First-principles data

optB88-vdW run on Nb4AuGaC2 (P-6m2, no. 187) (remark: doubtful: it includes the strain energy of another functional's geometry) finished: energy of formation = -0.51 eV/atom
LDA+SOC run on Fr2KYCl6 (Fm-3m, no. 225) finished: Poisson's ratio (Hill average) = 0.323, longitudinal speed of sound in a polycrystal = 3.021 km/s, transverse speed of sound in a polycrystal = 1.545 km/s, elastic Debye temperature = 162.4 K
DFT (PBEsol) run on MgZnO2 (P63mc, no. 186) (remark: without LO-TO splitting) finished: top optical phonon = 632 cm-1
DFT (PBEsol) run on SrSnH6 (Fm-3m, no. 225) finished: hole mass (harmonic mean over directions) = 0.872 m_e, shear modulus (Hill average) = 10.66 GPa, Young's modulus (Hill average) = 28.10 GPa, elastic constant C11 = 68.26 GPa, elastic constant C12 = 4.53 GPa
DFT (r2SCAN) run on Cs3NaMoWO8 (P3m1), -1% biaxial strain in the (0001) plane (remark: without LO-TO splitting) finished: top optical phonon = 941 cm-1
MACE-MPA-0 (machine-learned potential) run on Mg2ZnCdS4 (I-4, no. 82) finished: lowest optical phonon at the zone centre (negative if imaginary) = 78.31 cm⁻¹
hybrid DFT (HSE06) run on Hg5SSe4 (R3m) finished: calculated band gap = 0.00 eV
PET-MAD-S 1.6 (machine-learned potential) run on PbSnSSe (R-3m, no. 166) finished: elastic constant C44 = 38.50 GPa, Poisson's ratio (Hill average) = 0.290, longitudinal speed of sound in a polycrystal = 3.546 km/s, transverse speed of sound in a polycrystal = 1.927 km/s, elastic Debye temperature = 213.1 K